Within r2SCAN+rVV10 with HSE06 band edges, rutile cobalt(II) fluoride (100) deposited on cubic silicon (110) is found to have a valence band discontinuity ΔE_v (positive if higher in the film) of -2.86 eV and a conduction band discontinuity ΔE_c (positive if higher in the film) of 0.996 eV. Within r2SCAN+rVV10, double perovskite tricalcium tungstate (010) grown on cubic boron phosphide (110) is found to have a work of separation per unit area of 1.42 J m-2, a minimum distance across the interface d_min of 1.47 angstrom and an interfacial dipole energy of -1.76 eV. Within r2SCAN+rVV10 with HSE06 band edges, orthorhombic CsCuO (110) deposited on trigonal BaMg2As2 (0001) is found to have a valence band discontinuity ΔE_v (positive if higher in the film) of -0.719 eV and a conduction band discontinuity ΔE_c (positive if higher in the film) of -0.105 eV. fluorite-type praseodymium dihydride (111) grown on hexagonal praseodymium (0001) was studied in r2SCAN+rVV10, where its work of separation per unit area equals 1.41 J m-2, its minimum distance across the interface d_min equals 2.37 angstrom and its work function difference (film minus the substrate) equals -0.429 eV.